First-principles data

[r2SCAN+rVV10//rev-vdW-DF2] AlClF2 on the Al-terminated (110) surface of Al3Ti (remark: the same calculation in rev-vdW-DF2 missed its lab check on binding energies): G_ads (harmonic), 10 Pa, 200 °C = -1.11 eV, G_ads (harmonic), 10 Pa, 300 °C = -0.85 eV, G_ads (harmonic), 10 Pa, 400 °C = -0.59 eV
[r2SCAN+rVV10] freestanding (100)-oriented monoclinic ZrO2 (P21/c) thin film with a thickness of 6 cation layers, after adsorption of 1 HCl per 28 Å² on each of the two surfaces (remark: not checked against measurements): mean cation–OH bond distance for 2-fold coordinated OH at the surface = 2.10 angstrom, average Bader charge of surface OH bonded to 2 cations = -0.66 e
[r2SCAN+rVV10] SiH3(NiPr2) adsorbed on an amorphous Si3N4 surface carrying 4.3 NH2 and 4.3 NH groups per nm², molecular adsorbate, areal density 0.86 nm⁻² (remark: one small patch, and a learned potential made the glass; the surface is metastable, as it has a lower form): min. nonbonded d(Si···H), Si in adsorbate, H in surface = 2.73 angstrom, largest Si-H bond length change upon adsorption = 0.013 angstrom
[HSE06 on r2SCAN+rVV10 geometries] the 180° domain wall on (11-20) in wurtzite GaN, the armchair inversion boundary, at -1% biaxial strain across the polar axis (remark: not checked against measurements; small changes of the gap are unreliable): calculated band gap Eg (of a single domain, on the supercell's k-mesh) = 3.3 eV, calculated band gap Eg (with the walls, on the supercell's k-mesh) = 3.4 eV, valence band maximum relative to that of a single domain = -0.03 eV, conduction band minimum relative to that of a single domain = 0.05 eV
[HISS] near-interfacial H_i defect in an a-Al2O3/a-In3GaZn2O8 stack, 0.5 Å from interface 1 in a-In3GaZn2O8, bonded to 1 O for q = +1 and to 1 Ga + 1 Zn for q = -1 (remark: one site in one model; one charge is only metastable; the same calculation in HSE06 missed its lab check): Et − Ev (+1/0), a-In3GaZn2O8 = 6.28 eV, Et − Ev (+1/-1), a-In3GaZn2O8 = 4.42 eV
[B3LYP-D4/C-PCM] second TS in the aqueous Si-O bond-breaking reaction between HF and the Si(OSiH3)F2-OSiH3 cluster model of SiO2, 1 further explicit water, etchant at 1 mol/L, associative path; at this point: H transfer: Si–O distance to the leaving group = 1.820 angstrom, magnitude of the unstable-mode frequency = 71 cm⁻¹
[r2SCAN ΔSCF] amorphous oxide with a metal composition of In:Ga:Zn = 5:1:6, O atom (neighbours Zn at 2.12 Å (which has 4 O), In at 2.13 Å (5 O), In at 2.16 Å (5 O), Zn at 2.17 Å (5 O); 2.27 Å from the defect) at an O vacancy (charge +2; the missing O was bonded to 1 In and 3 Zn; nearest metals Zn at 2.0 Å, In at 2.3 Å, Zn at 2.4 Å, Zn at 2.5 Å and In at 3.6 Å) (remark: not checked against measurements; a learned potential made the glass; without the cell's charged background, about 0.2 eV higher per unit of positive charge): ΔBE(O 1s) relative to the O mean in the defect-free film = 0.26 eV
[PBEsol ΔSCF on r2SCAN+rVV10 geometries] (101) surface of α-cristobalite SiO2 with a single-silanol density of 4.9 nm⁻², N atom (in C8H21HfN2; bonded to 2 C and Hf; one of 2 alike) of the adsorbed product of the step O-Hf(NEt2)3* → O-HfH(NEt2)2* + EtN=CHMe (earlier: Hf(NEt2)4 binds at O-H and loses NEt2 as HNEt2), areal coverage of 0.61 per square nanometer (remark: not checked against measurements; the product may have lower forms): core-level N 1s binding-energy shift (relative to N bonded to 2 C and Hf in gaseous Hf(NEt2)4) = 0.20 eV
[one-shot HSE06 on r2SCAN+rVV10 orbitals and geometries] free-standing (110) slab of polar orthorhombic (Pca21) HfO2 with 6 cation layers, polar axis along c, clean surfaces (remark: not checked against measurements): surface energy σ (mean of both faces) = 1.7 J m-2, relative energy ΔE referenced to monoclinic P21/c bulk = 700.2 meV per cation, parent bulk phase energy with the monoclinic (P21/c) bulk set to zero = 71.9 meV per cation
[ωB97M-V//r2SCAN+rVV10 with a CCSD(T) cluster correction] Si(100)-(2×1), with one H on each dimer atom, etch step (*Si)2(*SiH)SiF + HF(g) + H2O(g) → (*Si)(*SiH)SiF2 + *SiH + H2O(g) (HF breaking the Si-Si back bond, with H2O as the proton's relay), 1.18 nm² cell (remark: r2SCAN+rVV10 missed its lab check on barriers; a higher saddle may lie on the way; the saddle covers only a later part of the step; the saddle covers only part of the step): backward barrier from the adsorbed product state = 1.90 eV
[r2SCAN ΔSCF on r2SCAN+rVV10 geometries] Rh(111) (clean surface), O atom (bonded to 3 Rh of the surface) of reacted H2O2 (split into O (on Rh) and H2O (on Rh)), areal coverage of 1.01 per square nanometer (remark: other products may be lower): oxygen 1s electron binding energy below the Fermi level after calibration against a single experimental peak = 530.02 eV
[r2SCAN with a full core hole] non-crystalline In-Ga oxide of metal composition In:Ga = 1:1, O atom (neighbours Ga at 1.90 Å (which has 4 O), Ga at 1.92 Å (5 O), In at 2.07 Å (5 O)), pristine structure from quench run 1, 1 eV line broadening, absolute energy scale set by the measured peak of ZnO (remark: not checked against measurements; a learned potential made the glass): cross section at the 1st of 3 maxima in the O K-edge NEXAFS spectrum = 1.02 Mb, O K-edge absorption cross section at the 2nd of 3 peaks = 0.86 Mb, σ_abs at the 3rd of 3 O K-edge peaks = 0.43 Mb
[r2SCAN] diffusion of N along the (11-21)[1-100] symmetric tilt GB in hcp Ru (remark: this method missed its lab check): activation energy for migration of interstitial N along [1-100] = 0.90 eV, activation energy for migration of interstitial N along [11-2-6] = 0.90 eV
[LDA on r2SCAN geometries] Ag (Fm-3m, #225), twin lamella three spacings thick on (111), both boundaries taken together (remark: not checked against measurements): fault energy per unit area = 29.1 mJ/m²
[r2SCAN+rVV10 + transition-state theory with a kT/h prefactor] near-interface Si dangling-bond defect backed by one N and two C at nitrided SiO2 on 4H-SiC(11-20), 0.6 Å into the 4H-SiC from interface 1, total charge 0, reaction: Si• + HF → Si-F + H (remark: one path at one site in one model; the products have a lower arrangement; not checked against measurements): log10 kr (s⁻¹, ZPE-corrected, T = 125 °C) = -1.3, log10 kr (s⁻¹, ZPE-corrected, T = 400 °C) = 4.7
[CCSD(T)//ωB97X-D3(BJ)] gaseous GaH2(NHtBu), name: (tert-butylamido)dihydridogallium: IP_vert = 8.74 eV